Formula	Symmetry	Case	Method	DOS near EF (about ±0.4 eV) [states/eV per atom]
ZrTi4Se10	P-3m1	-	r2SCAN meta-GGA	0.290
layered LiMoO2	#166	-	r2SCAN meta-GGA	0.250
In5Ga2Te5Se2	#1	neutral V_{In} (site 2 of 5), supercell of 42 atoms	HSE06 hybrid DFT	0.317
V2GaC	P63/mmc	Si substituting for Ga, 1 in 8	r2SCAN meta-GGA	0.560